DFT results

## BaSrCuAsO (Pm), Pm atomic arrangement with 64% mixed pairs
r2SCAN+D4 results
remark: doubtful: a label or description may not fit the structure that was computed
energy relative to the Pm order with 57% unlike pairs: 6.917 meV/atom